Q: What does r2SCAN molecular dynamics give for one impact of a neutral 5 eV Cl atom on bare Si(100), with buckled dimers (p(2×2)) (incident along the normal, aimed at a point 0.1 Å from the highest Si atom, on a line that passes 0.10 Å from Si at the top and 1.82 Å from Si 1.4 Å below the top, slab at 0 K, depths below the host's highest atom, negative above it) (remark: one trajectory, not a mean)?
A: The kinetic energy of the projectile (at 109.2 fs) is 0.47 eV, the kinetic energy of the projectile (at 148.2 fs) is 0.33 eV, the kinetic energy of the projectile (at 205 fs) is 1.83 eV, the kinetic energy of the projectile (at 245.8 fs) is 1.47 eV, the kinetic energy of the projectile (at 269.8 fs) is 1.08 eV and the kinetic energy of the projectile (at 329.8 fs) is 0.58 eV.

Q: What does r2SCAN molecular dynamics give for one impact of a neutral 6.8 eV Xe atom on bare (111) face of Pt (projectile launched 30° from the normal, aimed to miss one top-layer platinum atom by 0.68 Å and another by 1.95 Å, 0 K substrate, depths taken from the highest host atom, negative above it) (remark: one trajectory, not a mean)?
A: The kinetic energy of the projectile (at 132.2 fs) is 1.81 eV, the kinetic energy of the projectile (at 168.2 fs) is 2.20 eV, the kinetic energy of the projectile (at 204.2 fs) is 2.30 eV, the kinetic energy of the projectile (at 240.2 fs) is 2.28 eV, the kinetic energy of the projectile (at 276.2 fs) is 2.24 eV and the kinetic energy of the projectile (at 312.2 fs) is 2.21 eV.

Task: estimate the r2SCAN molecular dynamics result for one impact of a neutral 25 eV Ne atom on monoclinic-phase HfO₂(1̄11) without adsorbates (incident along the normal, aimed at a point 0.1 Å from the highest Hf atom, on a line that passes 1.69 Å from O at the top and 0.10 Å from Hf 0.9 Å below the top, slab at 0 K, depths below the host's highest atom, negative above it) (remark: one trajectory, not a mean).
Answer: kinetic energy of the projectile (at 27.3 fs) 15.77 eV, kinetic energy of the projectile (at 32.5 fs) 16.24 eV and kinetic energy of the projectile (at 37.7 fs) 16.27 eV

Q: What does r2SCAN molecular dynamics give for one impact of a neutral 15 eV He atom on bare (100) face of W (normal incidence, impact parameters 1.18 Å to top-layer W and 1.37 Å to W at depth 1.5 Å, slab at 0 K, depth measured from the topmost host atom, positive inward) (remark: one trajectory, not a mean)?
A: The kinetic energy of the projectile (at 16.3 fs) is 9.40 eV, the kinetic energy of the projectile (at 19.5 fs) is 7.23 eV, the kinetic energy of the projectile (at 29 fs) is 3.36 eV, the kinetic energy of the projectile (at 53.7 fs) is 0.15 eV, the kinetic energy of the projectile (at 118.7 fs) is 1.04 eV and the kinetic energy of the projectile (at 177.1 fs) is 1.88 eV.

Task: estimate the r2SCAN molecular dynamics result for one impact of a neutral 50 eV Ar atom on SiO₂ (amorphous, 1.4 free OH/nm²) (incident at 75° from the normal, on a line that passes 1.57 Å from O 0.6 Å below the top and 1.87 Å from O 0.4 Å below the top, slab at 0 K, depths below the host's highest atom, negative above it) (remark: one trajectory, not a mean; a learned potential made the glass).
Answer: kinetic energy of the projectile (at 0.8 fs) 50.01 eV, kinetic energy of the projectile (at 5 fs) 49.99 eV, kinetic energy of the projectile (at 9.2 fs) 49.96 eV, kinetic energy of the projectile (at 13.4 fs) 49.69 eV, kinetic energy of the projectile (at 17.6 fs) 48.28 eV and kinetic energy of the projectile (at 21.9 fs) 44.66 eV

Task: estimate the r2SCAN molecular dynamics result for one impact of a neutral 14 eV Ar atom on graphite(0001) surface (projectile launched 45° from the normal, aimed to miss one top-layer carbon atom by 1.26 Å and another by 0.43 Å, 0 K substrate, depths taken from the highest host atom, negative above it) (remark: one trajectory, not a mean).
Answer: kinetic energy of the projectile (at 1.3 fs) 14.03 eV, kinetic energy of the projectile (at 9.2 fs) 13.92 eV, kinetic energy of the projectile (at 17.2 fs) 13.22 eV, kinetic energy of the projectile (at 25.6 fs) 10.90 eV, kinetic energy of the projectile (at 33.1 fs) 8.03 eV and kinetic energy of the projectile (at 35.2 fs) 7.42 eV